| Compound | System | Functional | Result |
|---|---|---|---|
| [Ni(NH2OH)3(H2O)3]2+ (solvent: water) | octahedral, triplet, ligand bound by 3 amine N, protonated at O on N ×3; ligand, in any protonation state: hydroxylamine | B3LYP-D4/C-PCM with no outer waters | shortest bond length from Ni to the ligand's amine N 2.090 Å; longest bond length from Ni to the ligand's amine N 2.104 Å; shortest bond length from Ni to water 2.126 Å; longest bond length from Ni to water 2.131 Å |
| aqueous [Ni(C2H8N2)2(H2O)2]²⁺ | octahedral, triplet, ligand bound by 4 amine N; ligand, in any protonation state: ethylenediamine | B3LYP-D4/C-PCM with no outer waters | shortest bond length from Ni to the ligand's amine N 2.107 Å; longest bond length from Ni to the ligand's amine N 2.113 Å; bond length from Ni to water 2.185 Å |